{"formula": "HfZrO4", "sg": "Pc", "case": "-1% uniaxial strain along [100]", "xc": "r2SCAN", "strain energy [meV per atom]": 0.817, "longitudinal stress in uniaxial tension (+) or compression (−) [GPa]": -2.224}
{"formula": "Si2C", "sg": "#227", "xc": "PET-OMat-S (machine-learned potential)", "K_0 [GPa]": 101}